Simulation summary

LiICl$_{2}$ (R$\bar{3}$m) by PBE => reciprocal of the direction-averaged inverse hole effective mass 1.722 m0
GeSi$_{5}$N$_{8}$ (I$\bar{4}$), +3% biaxial strain in the (110) plane by PBE (remark: doubtful) => reciprocal of the direction-averaged inverse hole effective mass 1.281 m0, strain-induced change in total energy 27.50 meV per atom
ZrTiN2O (Cm) by PBEsol => reciprocal of the direction-averaged inverse hole effective mass 0.857 m0
BaMg$_{2}$P$_{2}$ (P$\bar{3}$m1), +2.25% biaxial strain in the (0001) plane by optB88-vdW (remark: doubtful: the cell isn't fully relaxed) => reciprocal of the direction-averaged inverse hole effective mass 0.340 m0, strain-induced change in total energy 8.178 meV per atom, mean in-plane stress σ$_{∥}$ (positive = tensile) 2.324 GPa
SrPbTi2O6 (Imm2) by PBE (remark: doubtful) => reciprocal of the direction-averaged inverse hole effective mass 1.484 m0
Sn2S3Se, sheet by PBEsol => reciprocal of the direction-averaged inverse hole effective mass 0.443 m0
RbLiF$_{2}$ (C2/c), +2% uniaxial strain along [100] by PBEsol (remark: doubtful) => reciprocal of the direction-averaged inverse hole effective mass 5.734 m0
beta-GeBr$_{4}$, at 1 GPa by LDA (remark: doubtful) => reciprocal of the direction-averaged inverse hole effective mass 1.944 m0
Na$_{3}$CuI$_{4}$ (R$\bar{3}$m) by PBE => reciprocal of the direction-averaged inverse hole effective mass 1.511 m0
TiSiO$_{4}$ (Cmmm) by LDA => reciprocal of the direction-averaged inverse hole effective mass 1.740 m0
GeSiO$_{4}$ (C2), -3.6% biaxial strain in the (001) plane, other dimensions held by PBE (remark: doubtful) => reciprocal of the direction-averaged inverse hole effective mass 3.591 m0
PbZn4S5 (I-4m2) by LDA => reciprocal of the direction-averaged inverse hole effective mass 0.354 m0
SnSi$_{4}$C$_{5}$ (I$\bar{4}$m2), +3% biaxial strain in the (100) plane by PBEsol (remark: doubtful) => reciprocal of the direction-averaged inverse hole effective mass 0.520 m0
Si2CGe (I-42d), -1% biaxial strain in the (001) plane by GLLB-SC (remark: doubtful) => reciprocal of the direction-averaged inverse hole effective mass 0.634 m0
Hf2ZrTiO8 (P2), +0.8% uniaxial strain along [001] by PBEsol (remark: doubtful) => reciprocal of the direction-averaged inverse hole effective mass 2.876 m0
WSSe, 2D slab by GFN1-xTB (tight binding) => reciprocal of the direction-averaged inverse hole effective mass 0.772 m0